compound & symmetry & case & theory & remark & surface energy γ [J/m²] \\
\hline
Pb$_2$HgF$_6$(100) slab & Immm & 8.2 Å film & r2SCAN & - & 0.28 \\
RuIr$_2$Co(100) slab & I4/mmm & 3.7 Å film & BLYP & doubtful: it includes the strain energy of another functional's geometry & 2.34 \\
WCoPt$_2$(100) slab & I4/mmm & 5.7 Å film & r2SCAN & - & 2.50 \\
CrRh5 & P-62m & (10-10) surface, 16.0 Å film & r²SCAN+rVV10 & - & 3.28 \\
LiYS2 & I41/amd & (100) surface, 10.8 Å film & PBEsol & - & 0.51 \\
CaAlAsO(11$\bar{2}$0) slab & P6$_3$mc & 5.8 Å film & r2SCAN & - & 0.94 \\
La$_2$Au(001) slab & Pnma & 9.4 Å film & r2SCAN & - & 0.82 \\
MgCN$_2$ (magnesium cyanamide) & Pnma & (010) facet, 6.5 Å film & HSE06 & - & 0.64 \\
YSeO$_3$F(010) slab & P2$_1$/m & 7.0 Å film & PBEsol & - & 0.41 \\
Mg8Rh2Au & C2/m & (001) surface, 18.5 Å film & PBEsol & - & 1.47 \\
MnCu$_2$Zn$_6$(010) slab & C2/m & 5.7 Å film & r2SCAN & not the ground state & 1.29 \\
IrPTe(010) slab & Pmn2$_1$ & 9.8 Å film & r2SCAN & - & 1.31 \\
InBN$_2$(110) slab & I$\bar{4}$2d & 6.3 Å film & LDA & doubtful: it includes the strain energy of another functional's geometry & 1.54 \\
K2SrZn2S4 & C2/m & (010) surface, 6.0 Å film & r²SCAN+D3(BJ)-ATM & - & 0.69 \\
CoGa$_2$Al$_6$(001) slab & Immm & 6.2 Å film & r²SCAN+rVV10 & - & 1.13 \\
Sn4GeTe5 & R-3m & (11-20) surface, 4.4 Å film & r2SCAN & doubtful: it includes the strain energy of another functional's geometry & 0.18 \\
Au$_2$CuSn$_4$(110) slab & C2/m & 7.7 Å film & r2SCAN & - & 0.70 \\
L12 Pt$_3$In(311) slab & - & 7.2 Å film & HSE06 & doubtful: it includes the strain energy of another functional's geometry & 1.76 \\
TlF (thallium fluoride) & Pmmn & (010) facet, 4.4 Å film & SevenNet-0 (machine-learned potential) & - & 0.16 \\
Nb2AsP & Imm2 & (010) surface, 10.2 Å film & PET-OMat-S (machine-learned potential) & - & 2.19 \\
ordered In$_{0.5}$Al$_{0.5}$P$_{0.5}$Sb$_{0.5}$(11$\bar{2}$0) slab & P3m1 & 4.2 Å film & PET-OMAD-S (machine-learned potential) & - & 0.47 \\
LaPdGeN(100) slab & P4/nmm & 7.9 Å film & r2SCAN & - & 1.07 \\
ReGaSi(110) slab & P4/nmm & 9.0 Å film & PBEsol & - & 2.23 \\
CaLaZn & I4mm & (110) surface, 10.2 Å film & r2SCAN & - & 0.72 \\